We ran GGA-PBE on AsNi (P6$_{3}$/mmc) (with the lattice vectors of MnAs) and found that its average distance from each atom to its closest neighbor is 2.525 Å and its average distance from the Ni site to its 8 nearest neighbors is 2.582 Å.

We ran GGA-PBEsol on PbCdTe2 (R-3m) (+1.5% biaxial strain in the (0001) plane) and found that its mean atomic volume is 30.5 Å^3/atom.